DFT results

As measured, Ti (P63/mmc) has a mean surface energy of 1.7 J/m². WC gives a (0001)-oriented surface of alpha-titanium (P6_3/mmc) (4.6 Å thick film) (remark: doubtful: it includes the strain energy of another functional's geometry) an E_surf of 2.0 J m-2.
EAM (force field) predicts that a (001)-oriented surface of AlCu (Pmmn) (10.3 Å thick film) has an E_surf of 1.2 J m-2.
DFT (PBEsol) gives a (101)-oriented surface of CuBi2 (I4/mcm) (8.8 Å thick film) an E_surf of 0.4 J m-2.
DFT (PBEsol) gives a (10-10)-oriented surface of wurtzite boron nitride (6.6 Å thick film) an E_surf of 0.4 J m-2.